Calculated properties

H2Mn3NaO12P3 [C2/c] by r2SCAN+U and HSE06 => highest LO frequency of the IR-active modes 2550 cm^-1
AgCa5O6 [C2/m] by r2SCAN and HSE06 => highest LO frequency of the IR-active modes 538 cm^-1